DFT results

According to r2SCAN, Ba3In2Sn2 [#71] has a nearest-neighbour In–In distance of 2.78 Å, a minimum indium–tin bond distance d_min of 2.90 Å and a minimum barium–indium bond distance d_min of 3.66 Å.

According to r2SCAN, ordered Sr0.7Ca0.3 [#12] has a nearest-neighbour Ca–Ca distance of 3.93 Å, a minimum strontium–calcium bond distance d_min of 4.01 Å and a nearest-neighbour Sr–Sr distance of 4.06 Å.